Calculated properties

| Crystal | Space group | System | Functional | Remark | Result |
|---|---|---|---|---|---|
| La3AlO6 | Cmc21 | phosphorus substitutional on oxygen (site 3 of 4), 1 in 24 | HSE06 hybrid DFT | - | a 9.491 Å; b-axis lattice constant 11.80 Å; cell length c 5.690 Å; mean distance between the dopant and the closest atom 2.292 Å; ΔV/V (per-atom volumes) 2.945 % |
| TiPt4S10 | P-3m1 | - | r2SCAN+D3(BJ) | - | a 3.524 Å; cell length c 26.33 Å |
| Mg2TeCl2 | R-3m | antimony substitutional on tellurium, 14.3% Sb | r2SCAN+D3(BJ) | - | a 3.881 Å; cell length c 27.48 Å; doped-site bond distance d_avg, averaged over the 6 nearest neighbours 2.850 Å; ΔV/V (per-atom volumes) -0.463 % |
| MgCu5O8 | I-4m2 | silver substitutional on copper (4-fold site), 1 in 10 | DFT (PBEsol) | not the ground state | a 5.870 Å; cell length c 8.406 Å; doped-site bond distance d_avg, averaged over the 4 nearest neighbours 2.115 Å; ΔV/V (per-atom volumes) 2.864 % |
| ordered Sn0.5Si1.5GeC | P3m1 | - | r2SCAN meta-GGA | - | a 3.611 Å; cell length c 12.05 Å; crystallographic density D_x 4.544 g/cc; mean nearest-neighbour distance 2.148 Å; min. internuclear distance 1.893 Å |
| ordered Sn0.1875Ge0.1875Si0.625 | Cm | indium substitutional on germanium (site 1 of 3), 1 in 6 | r2SCAN meta-GGA | - | a 15.10 Å; b-axis lattice constant 3.975 Å; cell length c 14.00 Å; doped-site bond distance d_avg, averaged over the 4 nearest neighbours 2.638 Å; ΔV/V (per-atom volumes) 1.253 % |
| cubic magnesium dioxide | - | boron substitutional on oxygen, 1 in 32 | r2SCAN meta-GGA | - | a 4.865 Å; mean distance between the dopant and the closest atom 1.255 Å; ΔV/V (per-atom volumes) 1.907 % |
| Ba2P7Br | P21/m | - | r2SCAN meta-GGA | - | a 6.372 Å; b-axis lattice constant 6.918 Å; cell length c 11.98 Å |
| P2WO8 | P-1 | - | r2SCAN+rVV10 | - | a 5.148 Å; b-axis lattice constant 6.901 Å; cell length c 8.114 Å |
| Ti4NbAl5 | Cm | Pb substituting for Al (next to 6 Al, 2 Nb and 4 Ti), 1 in 15 | r2SCAN meta-GGA | - | a 17.49 Å; b-axis lattice constant 2.930 Å; cell length c 6.750 Å; doped-site bond distance d_avg, averaged over the 12 nearest neighbours 2.951 Å; ΔV/V (per-atom volumes) 2.184 % |
| HfZr4NbN6 | P3m1 | - | r2SCAN meta-GGA | - | a 3.214 Å; cell length c 15.75 Å |
| HfSiC2 | P63mc | aluminum substitutional on silicon (site 1 of 2), 25% Al | r2SCAN meta-GGA | - | a 3.323 Å; cell length c 22.38 Å; doped-site bond distance d_avg, averaged over the 4 nearest neighbours 2.046 Å; ΔV/V (per-atom volumes) 2.341 % |